Simulation summary

| crystal | symmetry | case | functional | remark | result |
|---|---|---|---|---|---|
| an O vacancy near the interface of amorphous HfO2 on amorphous InGaZnO4 | - | 1.8 Å into the amorphous HfO2 from interface 2, at a site bonded to 3 Hf | HSE06 | one site in one model; one charge is only metastable; the defect moves or rebonds away from this site; the carrier is trapped on other atoms nearby; not converged with the cell's size; a lower structure may be missing; this method missed its lab check; includes rebonding | total mass-weighted displacement, +2/0 29.5 amu^½ Å |
| 4H-silicon carbide | - | point defect Hg$_\text{Si}$, h configuration on the Si sublattice, M(q = 0) = 2 μ_B, M(q = -1) = 1 μ_B | r2SCAN | - | offset ΔQ of the potential energy curve minima for charge states 0 and -1 1.03 amu^½ Å; maximum ionic displacement between the 0 and -1 charge states 0.06 Å |
| baddeleyite-type hafnium oxide | - | F$_\text{i}$–H$_\text{i}$, overall spin moment 1 μB when the defect charge is -1, 0 μB when it is -2, metastable arrangement when it is -1 | r2SCAN | one charge is never the lowest (negative U); the pair isn't bound at some charges | offset ΔQ of the potential energy curve minima for charge states -1 and -2 3.38 amu^½ Å; maximum ionic displacement between the -1 and -2 charge states 0.42 Å |
| beta-Si3N4 | P63/m | Mg on Si's site, net spin 1 μB at charge -1 and 0 μB at charge -2 | r2SCAN | - | offset ΔQ of the potential energy curve minima for charge states -1 and -2 0.95 amu^½ Å; maximum ionic displacement between the -1 and -2 charge states 0.09 Å |
| zinc-blende SiGe | F$\bar{4}$3m, no. 216 | point defect B$_\text{i}$, ordered compound, not a random alloy, M$_{tot}$(q = 0) = 1 μB, M$_{tot}$(q = -1) = 0 μB, q = 0 in a local, not global, energy minimum | DD-r2SCAN | one charge is never the lowest (negative U) | offset ΔQ of the potential energy curve minima for charge states 0 and -1 4.45 amu^½ Å; maximum ionic displacement between the 0 and -1 charge states 0.47 Å |
| monoclinic ZrO2 | P21/c | W on Zr's site, net spin 2 μB at charge 0 and 3 μB at charge -1 | HISS | - | offset ΔQ of the potential energy curve minima for charge states 0 and -1 3.63 amu^½ Å; maximum ionic displacement between the 0 and -1 charge states 0.36 Å |
| diamond cubic silicon | - | point defect Ca$_\text{i}$, total magnetization (μB): 1 for q = +1, 2 for q = 0 | HISS | the spin is unsure; depends on the cell's size | offset ΔQ of the potential energy curve minima for charge states +1 and 0 0.42 amu^½ Å; maximum ionic displacement between the +1 and 0 charge states 0.03 Å |
| zinc-blende indium phosphide | F$\bar{4}$3m, no. 216 | point defect Ga$_\text{P}$, total magnetization (μB): 2 for q = 0, 1 for q = -1 | HISS | the spin is unsure | offset ΔQ of the potential energy curve minima for charge states 0 and -1 3.05 amu^½ Å; maximum ionic displacement between the 0 and -1 charge states 0.13 Å |
| periclase (magnesium oxide) | - | point defect S$_\text{O}$, total magnetization (μB): 1 for q = +1, 0 for q = 0 | HSE06 | - | offset ΔQ of the potential energy curve minima for charge states +1 and 0 1.21 amu^½ Å; maximum ionic displacement between the +1 and 0 charge states 0.12 Å |
| Ge dangling bond back-bonded to two Ge and one O near the Al$_{2}$O$_{3}$/Ge(001) interface | - | 0.2 Å above the lower Ge(001)/Al$_{2}$O$_{3}$ interface, in the Ge, interface 2 | HSE06 | one site in one model; a metastable level; this method failed its lab check on Si and SiC; includes rebonding | total mass-weighted displacement, +1/0 9.7 amu^½ Å |
| α-quartz silica | - | point defect Cu$_\text{Si}$, total magnetization (μB): 3 for q = 0, 2 for q = -1 | HISS | - | offset ΔQ of the potential energy curve minima for charge states 0 and -1 3.07 amu^½ Å; maximum ionic displacement between the 0 and -1 charge states 0.23 Å |
| a Ge dangling bond (backed by three O) near the interface of GeO2 on Ge(001) | - | 3.6 Å into the amorphous GeO2 from interface 2 | HSE06 | one site in one model; not converged with the cell's size; this method missed its lab check; includes rebonding | total mass-weighted displacement, +1/0 18.2 amu^½ Å |
| β-gallium oxide | C2/m, no. 12 | point defect As$_\text{O}$, 4-coordinate O site, mean O–Ga bond length 2.01 Å, spin-only moments 0 μB (charge +3) and 1 μB (charge +2), charge +2 in a higher-lying local minimum | r2SCAN | it has rearranged away from the named sites; one charge is never the lowest (negative U) | offset ΔQ of the potential energy curve minima for charge states +3 and +2 3.66 amu^½ Å; maximum ionic displacement between the +3 and +2 charge states 0.32 Å |
| alpha-alumina | - | point defect S$_\text{O}$, total magnetization (μB): 1 for q = +1, 0 for q = 0 | r2SCAN | one charge is never the lowest (negative U) | offset ΔQ of the potential energy curve minima for charge states +1 and 0 1.22 amu^½ Å; maximum ionic displacement between the +1 and 0 charge states 0.13 Å |
| wurtzite gallium nitride | - | point defect Na$_\text{Ga}$, total magnetization (μB): 1 for q = -1, 0 for q = -2 | HSE06 | - | offset ΔQ of the potential energy curve minima for charge states -1 and -2 1.64 amu^½ Å; maximum ionic displacement between the -1 and -2 charge states 0.10 Å |
| zircon-type hafnium silicate | - | point defect v$_\text{O}$, total magnetization (μB): 1 for q = -1, 0 for q = -2 | HSE06 | one charge is never the lowest (negative U); the spin is unsure | offset ΔQ of the potential energy curve minima for charge states -1 and -2 3.32 amu^½ Å; maximum ionic displacement between the -1 and -2 charge states 0.22 Å |